Computed values

## trigonal Na₂Al₂O₇B₂ in P312, trigonal
r2SCAN, of the electrons alone, at long wavelengths results
refractive index: 1.545
birefringence: 0.076

## triclinic strontium cobalt molybdenum oxide (Sr₂CoMoO₆) in P-1, triclinic
r2SCAN+U results
calculated least direct gap: 1.98 eV